Simulation summary

crystal & system & method & result \\
\hline
second transition state in the aqueous cleavage of the Si-Si bond of Si(SiH3)F2-SiH3 (a cluster model of silicon) by water (helped by HF) & 3 further explicit waters, etchant at 1 mol/L, associative path; at this point: Si-Si breaks & B3LYP-D4/C-PCM & Si–Si(leaving group) distance 3.365 Å; magnitude of the imaginary frequency ν‡ 75 cm^-1 \\
second intermediate in the aqueous cleavage of the Si-Si bond of Si(SiH3)F2-SiH3 (a cluster model of silicon) by HF & 6 further explicit waters, etchant at 1 mol/L, associative path; at this point: with the bond broken and a new group on the center & B3LYP-D4/C-PCM & Si–Si(leaving group) distance 3.704 Å \\
second transition state in the aqueous oxidation of the Si-Si bond of Si(SiH3)F2-SiH3 (a cluster model of silicon) by ClO⁻ & 3 further explicit waters, etchant at 1 mol/L, multistep oxidation; at this point: Si-O forms, Si-Si breaks and O-Cl breaks & B3LYP-D4/C-PCM & Si–Si(leaving group) distance 2.439 Å; magnitude of the imaginary frequency ν‡ 329 cm^-1 \\
the intermediate in the aqueous cleavage of the Si-Si bond of Si(OH)-Si across the dimer of a nine-atom cage cut from Si(100) and capped with H (a cluster model of silicon) by water & 3 further explicit waters, in pure water, direct path with no adduct; at this point: with the bond broken and a new group on the center & B3LYP-D4/C-PCM & Si–Si(leaving group) distance 4.046 Å \\
the second transition state in the aqueous cleavage of the Si-Si bond of Si(OH)-Si under the dimer of a nine-atom cage cut from Si(100) and capped with H (a cluster model of silicon) by water & 3 further explicit waters, in pure water, direct path with no adduct; at this point: 2 H transfers & B3LYP-D4/C-PCM & Si–Si(leaving group) distance 3.928 Å; magnitude of the imaginary frequency ν‡ 1004 cm^-1 \\
second transition state in the aqueous oxidation of the Si-Si bond of Si(OH)F2-SiH3 (a cluster model of silicon) by H2O2 & 3 further explicit waters, etchant at 1 mol/L, multistep oxidation; at this point: Si-O forms, Si-Si breaks, O-O breaks and H transfer & B3LYP-D4/C-PCM & Si–Si(leaving group) distance 2.442 Å; magnitude of the imaginary frequency ν‡ 354 cm^-1 \\
second transition state in the aqueous cleavage of the Si-Si bond of Si(AsH2)(SiH3)(OH)-SiH3 (a cluster model of silicon with arsenic) by HF2⁻ & 3 further explicit waters, etchant at 1 mol/L, associative path; at this point: Si-Si breaks & B3LYP-D4/C-PCM & Si–Si(leaving group) distance 3.435 Å; magnitude of the imaginary frequency ν‡ 130 cm^-1 \\
first intermediate in the aqueous cleavage of the Si-Si bond of SiH2(OH)-SiH2SiH3 (a cluster model of silicon) by HF2⁻ & 3 further explicit waters, etchant at 1 mol/L, associative path; at this point: adduct & B3LYP-D4/C-PCM & Si–Si(leaving group) distance 2.359 Å; silicon–fluorine distance in the new bond 1.777 Å; ∠(new bond, bond to LG) 89 deg \\
the gas-phase addition MoO2F2 + Si2H6 → Mo(SiH3O)2F2 & - & ωB97X-D3(BJ) & internuclear distance R(Si–Si) of the broken bond in the product structure 5.18 Å; Mayer BO of the ruptured Si-Si bond at the product geometry 0.00; Si-O distance (shorter new bond in the product) 1.66 Å; Si-O Mayer bond order (shorter new bond in the product) 1.00; Si-O distance (longer new bond in the product) 1.67 Å; Si-O Mayer bond order (longer new bond in the product) 1.00 \\
second intermediate in the aqueous cleavage of the Si-Si bond of Si(SiH3)2(OH)-SiH3 (a cluster model of silicon) by HF & 6 further explicit waters, etchant at 1 mol/L, associative path; at this point: with the bond broken and a new group on the center & B3LYP-D4/C-PCM & Si–Si(leaving group) distance 4.141 Å; silicon–fluorine distance in the new bond 1.645 Å; ∠(new bond, bond to LG) 104 deg \\
second transition state in the aqueous oxidation of the Si-Si bond of SiH2(OH)-Si(OH)3 (a cluster model of silicon) by HO2⁻ & 3 further explicit waters, etchant at 1 mol/L, multistep oxidation; at this point: Si-O forms, Si-Si breaks, O-O breaks and H transfer & B3LYP-D4/C-PCM & Si–Si(leaving group) distance 2.431 Å; magnitude of the imaginary frequency ν‡ 257 cm^-1 \\
aqueous SiF-Si under the dimer of a nine-atom cage cut from Si(100) and capped with H & unreacted, with the bond to be attacked shown as a dash & B3LYP-D4/C-PCM & Si–Si(leaving group) distance 2.354 Å \\